TPSS gives ZrHf2CAs in R3m, no. 160 a density of states within about 0.2 eV of the Fermi energy of 0.534 states/eV per atom.